First-principles data

At the B3LYP-D4/C-PCM level, the first intermediate species in the splitting of the Hf–O linkage of Hf(OH)3–OHf(OH)3 (a molecular cluster model of HfO2) by H3PO4 attack in water (1 further explicit water, etchant at 1 mol/L, a path on which the metal first binds the new group; at this point: with the bond whole and a new group other than water on the metal) shows a Hf-O distance (bond to the leaving group) of 1.976 Å.
According to B3LYP-D4/C-PCM, the first transition state in the aqueous cleavage of the Hf-O bond of Hf(OH)2F-OHf(OH)3 (a cluster model of HfO2) by H2O2 (keeping its O-O bond) (3 further explicit waters, etchant at 1 mol/L, a path on which the metal first binds the new group; at this point: Hf-O forms) has a Hf-O distance (bond to the leaving group) of 2.127 Å, a magnitude of the imaginary frequency of 107 cm-1, a Hf-O distance (forming bond) of 3.061 Å and an angle between the forming bond and the bond to the leaving group of 70 degrees.
According to ωB97X-D3(BJ), the TS for ligand exchange between Hf(CH3O)4 and SiH3N(CH3)2 in the gas phase giving Hf(N(CH3)2)(CH3O)3 + SiH3OCH3 (singlet PES) has a Hf-O distance (breaking bond) of 3.60 Å, a Hf-O Mayer bond order (breaking bond) of 0.00, a Si-N distance (breaking bond) of 2.85 Å, a Si-N Mayer bond order (breaking bond) of 0.09, a Hf-N distance (forming bond) of 2.07 Å and a Hf-N Mayer bond order (forming bond) of 0.86.